When the (201) surface of Cd3SiO5 (P4/nmm) is calculated with r²SCAN+rVV10, the surface formation energy is 1.26 J m-2.
We ran r²SCAN on the (111) surface of Al12Pb (I4/mmm) and found that its surface formation energy is 0.81 J m-2.
We ran r²SCAN on the (11-21) surface of hexagonal ThFeCo4 (P-6m2) and found that its surface formation energy is 1.93 J m-2.
We ran GGA-PBEsol on the (10-1) surface of La3CoGe3 (C2/m) (no spin) and found that its surface formation energy is 0.99 J m-2.